SnBrI in Pnma, +1.5% (001) biaxial strain; rVV10; hole mass (harmonic mean over directions): 0.556 m_e; energy relative to the unstrained cell: 1.196 meV/atom; mean in-plane stress, positive in tension: 0.359 GPa
LaOBr in P4/nmm; vdW-DF-cx; hole mass (harmonic mean over directions): 0.720 m_e
CaAgAsS4 in C2; DFT-PBEsol; hole mass (harmonic mean over directions): 1.809 m_e
CH3Br in Cmc2_1; r2SCAN-L (remark: doubtful); hole mass (harmonic mean over directions): 2.994 m_e
W3MoO12 in I4mm, P = 12 GPa; DFT-HSE06 (remark: doubtful); hole mass (harmonic mean over directions): 1.476 m_e
CBr2Se4 in Pna2_1; r2SCAN+D3(BJ); hole mass (harmonic mean over directions): 2.996 m_e
B4SbAsP2 in Pm, +3% [010]/[001] shear strain; TASK; hole mass (harmonic mean over directions): 0.285 m_e
CaS2C2O6F6 in R-3; rev-vdW-DF2 (remark: doubtful); hole mass (harmonic mean over directions): 5.238 m_e